{"compound": "KLiZnO2", "space_group": "C2/m", "method": "r2SCAN shifted to the HSE06 gap", "long-wavelength refractive index": 1.75, "electronic contribution to the dielectric constant": 3.06, "refractive index at a wavelength of 589 nm": 1.78, "Δn (long-wavelength limit)": 0.026, "optical birefringence at 589 nm": 0.033, "Abbe number": 31}
{"compound": "Cs2YbFe(CN)6", "space_group": "Fm-3m", "method": "r2SCAN shifted to the HSE06 gap with spin–orbit coupling", "direct optical absorption coefficient α at λ = 589 nm [per μm]": 0.00, "ideal solar conversion efficiency of a 0.5 micron thick PV cell without phonon-assisted absorption [%]": 18.5}
{"compound": "HfSeS", "space_group": "P2_1/m", "method": "r2SCAN with spin–orbit coupling", "depth of the split-off band below the valence-band maximum [eV]": 0.38, "energy separation of the spin-split valence bands [meV]": 0.00, "valence-band spin-splitting strength α_v [eV Å]": 0.00, "spin-splitting energy ΔE (CB) [meV]": 0.00, "conduction-band spin-splitting coefficient α [eV Å]": 0.00}
{"compound": "Pd3PtB", "space_group": "Immm", "method": "r²SCAN", "Pd 4d contribution to N(E_F) in states per eV per Pd atom": 0.26, "Pt 5d contribution to N(E_F) in states per eV per Pt atom": 0.25, "B 2p contribution to N(E_F) in states per eV per B atom": 0.16}
{"compound": "Y2ZrIr2In3", "space_group": "Amm2", "method": "r²SCAN", "lightness in the CIE L*a*b* color space": 79, "redness (a*)": 0.00, "b* (CIELAB color)": 4, "metric chroma C*_ab": 4}
{"compound": "Cs2NiH6", "space_group": "Fm-3m", "method": "r²SCAN", "m_e* [m_0]": 1.20}
{"compound": "V2NiAu", "space_group": "P4/mmm", "method": "r²SCAN", "mean V Bader volume [Å3]": 10.8, "mean Ni Bader volume [Å3]": 13.0, "mean Au Bader volume [Å3]": 19.9}
{"compound": "BaSr2Ga", "space_group": "I4/mmm", "method": "r²SCAN", "magnitude of the Ga quadrupole coupling constant [MHz]": 7.44, "highest Ga NQR frequency [MHz]": 3.72}
{"compound": "AuZn12Ga6", "space_group": "R-3", "method": "r²SCAN", "Au 5d electron count per atom (filled states)": 9.8, "barycentre of the filled part of the Au 5d band referenced to the Fermi energy [eV]": -4.80, "Zn 3d electron count per atom (filled states)": 10, "barycentre of the filled part of the Zn 3d band referenced to the Fermi energy [eV]": -7.75, "Ga 4s electron count per atom (filled states)": 1.5, "barycentre of the filled part of the Ga 4s band referenced to the Fermi energy [eV]": -6.62}
{"compound": "CeEuP2", "space_group": "R-3m", "method": "r2SCAN+rVV10", "Im ε_inter at ħω = 0.5 eV": 12, "Im ε_inter at ħω = 0.75 eV": 9.6, "Im ε_inter at ħω = 1 eV": 11, "Im ε_inter at ħω = 1.25 eV": 10, "Im ε_inter at ħω = 1.5 eV": 11, "Im ε_inter at ħω = 2 eV": 15}
{"compound": "Sn3IrS8", "space_group": "C2/m", "method": "r2SCAN+rVV10", "ε_1 at 633 nm": 9.4, "imaginary dielectric function ε_2(633 nm)": 0.82}
{"compound": "AgNbS4", "space_group": "P1", "method": "r²SCAN", "elastic stiffness C11 [GPa]": 133, "elastic stiffness C12 [GPa]": 11.5, "elastic stiffness C13 [GPa]": 15.4, "elastic stiffness C22 [GPa]": 49.0, "elastic stiffness C23 [GPa]": 30.3, "elastic stiffness C33 [GPa]": 55.8}
{"compound": "Cu5AgAl2", "space_group": "Pbam", "method": "r²SCAN", "C_abs/V of a small sphere in water (400–700 nm) [μm²/μm³]": 24, "C_abs/V of a small sphere in water (700–1350 nm) [μm²/μm³]": 0.86}
{"compound": "Tl(IO3)3 (thallium(III) iodate)", "space_group": "R-3", "method": "r2SCAN+rVV10", "mean net atomic charge of Tl from Bader analysis [e]": 1.80, "mean net atomic charge of I from Bader analysis [e]": 2.71, "mean net atomic charge of O from Bader analysis [e]": -1.10}
{"compound": "ScFe2GaC", "space_group": "Cmcm", "method": "r²SCAN", "product of resistivity and electron mean free path along the least favourable axis [×10⁻¹⁶ Ω m²]": 40.3}
{"compound": "CaCuP2", "space_group": "Cmcm", "method": "r²SCAN", "N(E_F) [per eV per atom]": 0.25}